Task: estimate the r²SCAN result for migration of the Os interstitial in Nb4N3 (niobium nitride) (I4/mmm).
Answer: Bader atomic charge of osmium in the transition-state configuration -1.39 e, transition-state osmium magnetic moment 0 μ_B, defect relaxation volume in the saddle-point configuration 23.8 Å^3, nearest osmium-niobium distance at the transition state 2.34 Å and nearest osmium-nitrogen distance at the transition state 3.01 Å

Task: estimate the r²SCAN result for migration of the Os interstitial in Ta5N6 (tantalum nitride) (P6_3/mcm).
Answer: Q_Bader(Os), lowest-energy state 0.97 e, Os magnetic moment in the lowest-energy configuration 0 μ_B, ground-state relaxation volume 7.4 Å^3, shortest Os-N distance in the lowest-energy state 2.11 Å and shortest Os-Ta distance in the lowest-energy state 2.74 Å